{"compound": "CH2CHCCH* + O* -> CHCHCCH* + OH* on Mo (110)", "method": "RPBE//rev-vdW-DF2", "barrier height from the separately adsorbed reactants [eV]": 1.48}
{"compound": "OH⁻-induced Si–Si cleavage of Si(SiH3)2(OH)-SiH3 in water (cluster model for Si)", "system": "3 additional explicit water molecules, 1 M etchant, associative mechanism", "method": "LC-ωPBE-D3(BJ)/SMD//B3LYP-D4", "remark": "this method missed its lab check", "maximum Gibbs energy rise from the reactants or any minimum to a later transition state at 25 °C [kJ mol⁻¹]": 59.7, "log₁₀(k_TST/s⁻¹) per bond (25 °C, [etchant] = 1 M)": 2.3}